Simulation summary

Formula, Space group, System, Method, Result
MoSSe, "Cm, #8", -1.2% biaxial strain parallel to (100), PBE+D3(BJ), cell length a 25.56 angstrom; b 3.173 angstrom; c-axis lattice parameter 5.492 angstrom; calculated density 6.310 g/cc; mean distance to the closest neighbouring atom 2.434 angstrom; shortest Mo–neighbor distance in the first coordination shell 2.385 angstrom
WVN2, "P63/mmc, #194", -, GGA-PBE, cell length a 2.799 angstrom; c-axis lattice parameter 11.14 angstrom; calculated density 11.55 g/cc; mean distance to the closest neighbouring atom 2.105 angstrom; shortest N–neighbor distance in the first coordination shell 2.076 angstrom; maximum distance from N to its first-shell neighbors 2.193 angstrom
GeBiSbSe4, "I-4m2, #119", -, GGA-PBEsol, cell length a 5.706 angstrom; c-axis lattice parameter 11.27 angstrom; calculated density 6.508 g/cc; mean distance to the closest neighbouring atom 2.794 angstrom; shortest Sb–neighbor distance in the first coordination shell 2.842 angstrom; maximum distance from Sb to its first-shell neighbors 2.855 angstrom
Cd4Hg2STe5, "P3m1, #156", "ε_[0001] = +2%, uniaxial", GGA-PBE, cell length a 4.592 angstrom; c-axis lattice parameter 23.04 angstrom; calculated density 6.003 g/cc; mean distance to the closest neighbouring atom 2.802 angstrom; shortest Cd–neighbor distance in the first coordination shell 2.580 angstrom; maximum distance from Cd to its first-shell neighbors 2.879 angstrom
HfMoN2, "P-3m1, #164", +1.6% biaxial strain parallel to (11-20), r²SCAN, cell length a 2.986 angstrom; c-axis lattice parameter 5.844 angstrom; calculated density 11.28 g/cc; mean distance to the closest neighbouring atom 2.245 angstrom; shortest Hf–neighbor distance in the first coordination shell 2.258 angstrom; maximum distance from Hf to its first-shell neighbors 2.264 angstrom
RuTiS4, "Cmmm, #65", at 2.5 GPa, GGA-PBEsol, cell length a 7.779 angstrom; b 7.832 angstrom; c-axis lattice parameter 3.465 angstrom; calculated density 4.361 g/cc; mean distance to the closest neighbouring atom 2.314 angstrom
TaSbCl, "P3m1, #156", at 2 GPa, PBE+D3(BJ), cell length a 3.128 angstrom; c-axis lattice parameter 7.323 angstrom; calculated density 9.051 g/cc; mean distance to the closest neighbouring atom 2.661 angstrom; shortest Sb–neighbor distance in the first coordination shell 2.952 angstrom; maximum distance from Sb to its first-shell neighbors 3.128 angstrom
Pb2HfZrO6, I4mm, -, r²SCAN, cell length a 5.835 angstrom; c-axis lattice parameter 8.451 angstrom; calculated density 9.005 g/cc; mean distance to the closest neighbouring atom 2.134 angstrom; shortest Hf–neighbor distance in the first coordination shell 1.974 angstrom; maximum distance from Hf to its first-shell neighbors 2.228 angstrom
MoCoAl10, "R-3, #148", "ε_[1-100] = -0.5%, uniaxial", LDA, cell length a 4.835 angstrom; c-axis lattice parameter 25.70 angstrom; calculated density 4.053 g/cc; mean distance to the closest neighbouring atom 2.638 angstrom; shortest Mo–neighbor distance in the first coordination shell 2.697 angstrom; maximum distance from Mo to its first-shell neighbors 2.802 angstrom
TaNbSe5, Cmcm, at 1 GPa, r²SCAN, cell length a 9.613 angstrom; b 11.67 angstrom; c-axis lattice parameter 9.629 angstrom; calculated density 4.113 g/cc; mean distance to the closest neighbouring atom 2.422 angstrom; shortest Nb–neighbor distance in the first coordination shell 2.383 angstrom
SrFeCO2, P4/mmm, +0.75% uniaxial strain along [001], GGA-PBE, cell length a 4.042 angstrom; c-axis lattice parameter 3.675 angstrom; calculated density 5.185 g/cc; mean distance to the closest neighbouring atom 2.090 angstrom; shortest Sr–neighbor distance in the first coordination shell 2.731 angstrom; maximum distance from Sr to its first-shell neighbors 2.858 angstrom
Zn2GeSiN4, P21, -1% uniaxial strain along [100], GGA-PBE, cell length a 5.344 angstrom; b 5.159 angstrom; c-axis lattice parameter 6.429 angstrom; calculated density 5.387 g/cc; mean distance to the closest neighbouring atom 1.854 angstrom; shortest Ge–neighbor distance in the first coordination shell 1.858 angstrom
ordered Mg0.5Zn0.5O, "R-3m, #166", "ε_[0001] = +4.5%, uniaxial", GGA-PBE, cell length a 3.015 angstrom; c-axis lattice parameter 15.48 angstrom; calculated density 4.974 g/cc; mean distance to the closest neighbouring atom 2.153 angstrom; shortest Mg–neighbor distance in the first coordination shell 2.139 angstrom; maximum distance from Mg to its first-shell neighbors 2.139 angstrom
Hf2TiMoSi4, "Pmmm, #47", -, r²SCAN, cell length a 3.666 angstrom; b 4.588 angstrom; c-axis lattice parameter 7.524 angstrom; calculated density 8.047 g/cc; mean distance to the closest neighbouring atom 2.594 angstrom; shortest Mo–neighbor distance in the first coordination shell 2.571 angstrom
Fe5Co2, "Fmmm, #69", +2.4% biaxial strain parallel to (001), GGA-PBEsol, cell length a 2.856 angstrom; b 4.056 angstrom; c-axis lattice parameter 27.24 angstrom; calculated density 8.360 g/cc; mean distance to the closest neighbouring atom 2.406 angstrom; shortest Fe–neighbor distance in the first coordination shell 2.401 angstrom
TiCr3Al2C2, "P3m1, #156", "ε_[11-20] = +2.4%, uniaxial", GGA-PBEsol, cell length a 2.874 angstrom; c-axis lattice parameter 12.74 angstrom; calculated density 5.066 g/cc; mean distance to the closest neighbouring atom 2.130 angstrom; shortest Al–neighbor distance in the first coordination shell 2.637 angstrom; maximum distance from Al to its first-shell neighbors 2.934 angstrom